First-principles data

With r²SCAN, we obtain for TiRhSn [No. 189] an average net Bader charge per Ti atom of 1.36 e, an average net Bader charge per Rh atom of -1.30 e and an average net Bader charge per Sn atom of -0.06 e. With r²SCAN, we obtain for Ti3S [No. 82] a Ti 3d orbital occupancy per atom of 3.1, a titanium 3d band centre (filled states only, Fermi level at zero) of -1.51 eV, a S 3p orbital occupancy per atom of 4.5 and a sulfur 3p band centre (filled states only, Fermi level at zero) of -6.32 eV. With r²SCAN, we obtain for Y2Ru3Al [No. 194] a CIELAB lightness L* of 81, a color coordinate a* of -1, a b* (CIELAB color) of 0.00 and a C* (CIELAB color) of 1. Calculations on Ba2Ni5Ge4 [No. 12] with r²SCAN yield a ΔEf of -0.5 eV/atom. Calculations on GaMo3S6 [No. 44] with r²SCAN yield a minimum gallium–sulfur bond distance d_min of 2.17 angstrom and a minimum molybdenum–sulfur bond distance d_min of 2.28 angstrom. With r²SCAN+rVV10, we obtain for CsBi5S8 [No. 12] a ΔEf of -0.6 eV/atom. Calculations on FeNi6Cu [No. 187] with r²SCAN yield a plasma frequency of 6.07 eV, a root-mean-square Fermi velocity of 4.97 ×10⁵ m/s, a product of resistivity and mean free path of 8.91 ×10⁻¹⁶ Ω m², a lowest free-carrier plasma energy of 5.88 eV, a largest principal plasma frequency of 6.16 eV and a product of resistivity and electron mean free path along the most favourable axis of 8.32 ×10⁻¹⁶ Ω m². With r²SCAN+rVV10, we obtain for (NO)(IF5)(NO3) [No. 2] a CBM effective mass of 5.40 mₑ. With r²SCAN, we obtain for Ti3PdAl2C [No. 227] a bulk modulus of 166 GPa. With r²SCAN, we obtain for ZrCr6Ge6 [Amm2] a modulus of rigidity (G) of 87.7 GPa, a tensile modulus of 197 GPa, a ν of 0.12, a theoretical density of 7.09 g/cc, a K of 84.8 GPa and an A^U of 0.14. With r²SCAN, we obtain for Sr3PdAg [No. 14] a Pd 4d orbital occupancy per atom of 9.7, a palladium 4d band centre (filled states only, Fermi level at zero) of -2.65 eV, an Ag 4d orbital occupancy per atom of 9.9 and a silver 4d band centre (filled states only, Fermi level at zero) of -5.15 eV. Calculations on Sc3HfSb4 [No. 65] with r²SCAN+rVV10 yield a real dielectric function ε1(633 nm) of 10 and an imaginary part of the dielectric constant at a wavelength of 633 nm of 14.